LaRhC2 in P41, neutral Rh vacancy, 32-atom cell, from the pure elements by PET-MAD-S 1.6 (machine-learned potential) => energy of formation 1.83 eV
La2 Ni3 Si4 Zn1 in P-4m2, neutral Si_Ni center (4-fold site), supercell size: 30 atoms, reference: pure elements by r2SCAN => energy of formation 0.43 eV